Simulation summary

We ran r2SCAN+SOC on the (100) face of BaPtPdIn2 (P4/nmm, No. 129) (9.5 Å slab) (remark: doubtful: the cells may differ in a second way, such as a distortion that only some of them made, so their differences needn't come from the stated change) and found that its vacuum work function is 3.4 eV.
When the (100) face of Fe5B2 (Cmmm, No. 65) (4.3 Å slab) is calculated with DFT (PBEsol), the γ_surf is 3.3 J m-2.